Computed values

When In_As near the HfO₂/InAs(001) interface with In termination of the InAs (5.0 Å into the InAs from interface 2, the lower cation-terminated (001) face of InAs against HfO2, at a site bonded to 4 In) is calculated with TASK (remark: one site in one model; shallow levels aren't counted), the equilibrium trap charge state with the Fermi level at Ev of InAs is 1 e and the stable charge q at the InAs conduction-band edge Fermi level position is -1 e.
We ran r2SCAN+rVV10 on the band of the antisymmetric deformation of SiH3 bonded to Ge (4 modes per cell) at the reacting site after the step Si2H6(g) → SiH3* + SiH3* (at two bonded surface atoms (bare Ge and bare Ge)) on H/Si(110) (H-capped everywhere but the reacting site) (1.3 nm² supercell) (remark: not checked against measurements; the product may have lower forms) and found that its IIR per cell (E ⊥ surface) is 4.6 km/mol.
When RP-phase Sr₅Ti₄O₁₃ co-doped with 1 La and 1 Na at the Sr site per 2 f.u. (lowest-energy arrangement found, stress-free, space group P1, axes of the ideal Ruddlesden-Popper cell with a ≤ b) is calculated with PBEsol on r2SCAN+rVV10 geometries (remark: not checked against measurements), the mean Born effective charge Z*aa of Sr is 2.47 e, the average Born effective charge of Sr along the b axis is 2.47 e, the mean Z*cc(Sr) is 2.71 e, the mean Born effective charge Z*aa of La is 4.19 e, the average Born effective charge of La along the b axis is 4.18 e and the mean Z*cc(La) is 3.71 e.
When the band of the O-H stretch of hydrogen-bonded OH bonded to three Hf (one mode per cell) at the reacting site after the step N-H* + HfCl4 → N-HfCl3* + HCl on aminated m-HfO₂(001) carrying 3.8 μ2-NH₂ and 3.8 μ2-OH per nm² (1.1 nm² supercell) is calculated with PBEsol (remark: the product may have lower forms), the ⟨d⟩ of the stretching bonds is 0.993 Å.
When the reaction Ga* + 3 F* + CH3OH(g) → GaF2(OCH3)(g) + HF(g) at the added Ga atom (originally bonded to 6 F) on (011̄2) GaF₃ with one additional GaF₃ unit (surface unit cell of 2.01 nm²) is calculated with ωB97M-V//r2SCAN+rVV10 (remark: r2SCAN+rVV10 missed its lab check on which materials etch), the overall energy of reaction per atom etched is 3.01 eV.
When the recoil ejection of AlF2 from the surface of a-Al₂O₃ with OH (reconstructed) + 5.4 HF nm⁻² (outward normal recoil direction for the entire AlF₂ unit, held by 2 Al-O and 1 Al-F bonds to the surface, Al 1.29 Å below the uppermost atom, 1.11 nm² slab at 0 K) is calculated with r2SCAN molecular dynamics (remark: not checked against measurements; a learned potential made the glass), the estimated outward kinetic energy of the ejected AlF₃(OH₂) after a recoil of 10.76 eV is 0.41 eV and the estimated outward kinetic energy of the ejected AlF₃ after a recoil of 13.73 eV is 5.57 eV.
When the band of the rock of CH3 bonded to Si (the highest in wavenumber of 3 such; 3 modes per cell) at the reacting site before the step O-SiMe3* + Al2Me6 → O-Al2Me5* + SiMe4 (earlier: SiMe3(NMe2) binds at O-H and loses NMe2 as HNMe2) on α-cristobalite SiO2(101) with 4.9 single silanols per nm² (1.6 nm² cell) is calculated with rev-vdW-DF2 (remark: such values missed their lab check in r2SCAN+rVV10), the intensity-weighted band center in the harmonic approximation is 841 1/cm.
We ran HSE06 on the N_O–Si_Ga center in InGaZnO₄ (space group P2/m, #10) (ordered-cation cell, O site, neighbours 2 Ga + 2 Zn, d_avg = 2.03 Å, M = 0 μB (q = +2), M = 1 μB (q = +1), metastable at q = +2) (remark: a lower electronic state was found; such values missed their lab check) and found that its E(q = +2, Req of q = +1) − E(q = +2, Req of q = +2) is 1.22 eV.
We ran HSE06 on r2SCAN geometries on an In atom (bonded to 5 O; to 6 O without the defect; 2.48 Å from the defect) at an O vacancy (charge 0; the missing O was bonded to 3 In and 1 Zn; nearest metals In at 2.0 Å, Zn at 2.4 Å, In at 2.5 Å, In at 2.5 Å and In at 3.0 Å) in amorphous In-Ga-Zn oxide (In:Ga:Zn = 1:3:6) (remark: such values missed their lab check, which had only other elements; a learned potential made the glass; it may ionize in a larger cell; the sign means little, as η is near 1) and found that its ¹¹⁵In quadrupolar coupling constant C_Q is -177 MHz.
We ran HSE06 at r2SCAN's lattice on Hᵢ in zircon-type ZrSiO₄ (charge +1, C1 symmetry, local vibrational mode: the 3rd highest of 4, a bend or wag of H across its bond to O, in a phonon gap) (remark: its lab check passed, but had no case like this) and found that its ν_harm is 818 1/cm.
We ran binary-encounter-Bethe (BEB) theory on G0W0 levels//ωB97X-D3(BJ) on gaseous MoCl5(hmds) (name: (bis(trimethylsilyl)amido)pentachloromolybdenum) (remark: not checked against measurements) and found that its total electron-impact ionization cross section at the peak is 51.4 Å² and its incident electron energy at maximum ionization cross section is 68 eV.
We ran optB88-vdW//rev-vdW-DF2 on SiH2Cl2 adsorbed on Si-terminated Mo3Si(110) precovered with 3.7 PF3 per nm² (1.35 nm² cell) (remark: the same calculation in rev-vdW-DF2 missed its lab check on clean surfaces; the layer rearranges into a higher form than its reference, and a lower one may exist; an adsorbed state may be short-lived) and found that its E_ads (negative if bound) is -0.68 eV and its coverage-induced change in adsorption energy from the clean surface (positive if weaker) is 0.76 eV.
We ran r2SCAN-D4//rev-vdW-DF2 on gaseous CdC14H28N2S4 in the saturated vapor over solid Cd2(C7H14NS2)4 (C7H14NS2 has SMILES CC(C)N(C(=S)[S-])C(C)C) (P21/c molecular crystal with 2 formula units in the primitive unit cell) (remark: the same calculation in rev-vdW-DF2 missed its lab check on differences between like compounds; melting and decomposition are ignored; this method overstates metal-organics' vapor pressures, on average over tenfold) and found that its gas-phase mole fraction at the 1 Torr saturation temperature is 1.
When a surface Ga atom (bonded to 3 As, and to F of the adsorbate; 0.3 Å below the adsorbate-free surface's top heavy atom) beside the adsorbed product of the step WF6 → WF5* + F* on clean GaAs(110) (surface concentration Γ = 0.74 nm⁻²) is calculated with r2SCAN ΔSCF on r2SCAN+rVV10 geometries (remark: its lab check passed, but had no case like this; the product may have lower forms), the ΔBE_initial(Ga 2p3/2) vs. substrate peak is -0.55 eV.
We ran ωB97M-V//ωB97X-D3(BJ) on the Mo(CH₂CHCH₂)₄ + SiH₃N(CH₃)₂ → Mo(CH₂CHCH₂)₃(N(CH₃)₂) + SiH₃CH₂CHCH₂ ligand-transfer reaction in the gas phase (remark: not checked against measurements; part of the path wasn't followed, so the barrier may be higher) and found that its activation enthalpy ΔH‡ at 298 K for the singlet pathway from isolated reactants is 196.7 kJ mol⁻¹.
We ran r2SCAN on HSE06 geometries on B on Al's site next to Li on Al's site in wurtzite AlN (space group P63mc) (charge 0, spin 1, about C1 symmetry, nucleus: N with 1 B at 1.61 Å, 2 Al at 1.96 to 1.98 Å and 1 Li at 2.33 Å, with the most spin) (remark: in a test radical the isotropic part was over 25% off the all-electron value) and found that its ¹⁴N isotropic hyperfine coupling constant is 24.2 MHz and its dipolar hyperfine coupling T of ¹⁴N (A∥ = A_iso + 2T) is 17.6 MHz.